DFT results

1. hexagonal tungsten diselenide [P-6m2, no. 187], at 300 kelvin: r2SCAN+rVV10 median velocity of phonons carrying heat along the best-conducting direction 2.2 km/s, κ-weighted median phonon lifetime for transport along the most conductive direction 51 ps
2. Ti2Ru3Sb2 [R3m]: r²SCAN average second-order on-site IFC of Ti atoms 156 N/m, average second-order on-site IFC of Ru atoms 222 N/m, average second-order on-site IFC of Sb atoms 218 N/m
3. Mg2ZnSb2 [P3m1], at 300 K: r²SCAN lattice thermal conductivity 1.3 W/(m·K), isotope-pure lattice thermal conductivity (LTC) 1.3 W/(m·K), κph with boundary scattering for 100 nm grains 1.1 W/(m·K), lattice component of thermal diffusivity 0.81 mm²/s, CV 1.61 MJ/(m³ K), mode-heat-capacity-weighted average anharmonic linewidth as a percentage of frequency 7.0
4. NaCaLaH6 [P3], at 300 K: r²SCAN third-order force as a percentage of the second-order force for classical thermal displacements 21, percentage contribution of four-phonon processes to the scattering of heat-carrying phonons 17, coherence contribution to lattice thermal conductivity in percent 12
5. monoclinic Cu2HgSnSe2S2 [C2, no. 5]: HSE06 + spin-orbit coupling intrinsic carrier density at 300 K 2.6e+14 cm⁻³, intrinsic carrier density at 600 K 1.1e+17 cm⁻³, intrinsic carrier density at 900 K 1.2e+18 cm⁻³
6. monoclinic BaTi(AsO4)2 [C2/m, no. 12]: r²SCAN formation energy per atom -2.3 eV atom⁻¹
7. cubic Zn3BeSe4 [P-43m, no. 215]: r²SCAN ε(0) 9
8. tetragonal Ga2SnTe [I-42d, no. 122], at 300 kelvin: r2SCAN+rVV10 upper cut-off frequency enclosing 50% of the integrated spectral thermal conductivity κ(ω) for 100 nm grains 54 1/cm, upper cut-off frequency enclosing 90% of the integrated spectral thermal conductivity κ(ω) for 100 nm grains 98 1/cm